Compound, Symmetry, Case, Functional, Result
GePb4C, P3m1, -, DFT (r2SCAN), formation enthalpy 0.5 eV per atom
CuPt-ordered In2PAs, -, -, MACE-MPA-0+D3(BJ) (machine-learned potential), volume 27 Å³ per atom
zincblende AlP, F-43m, -, vdW-DF2, volume 22 Å³ per atom
GeSi2C3, P3m1, using the SnSi2C3 cell parameters, r²SCAN+D3(BJ), theoretical Eg^dir 3.443 eV